- Mo$_{4}$Ir$_{3}$Ni$_{3}$ [P3m1]: r²SCAN magnetic moment 0.23 μB/atom